According to r2SCAN meta-GGA, an antimony dopant on an aluminum site in 2H-AlN (charge state +2) has an off-centre shift of antimony relative to the lattice site of 0.03 Å.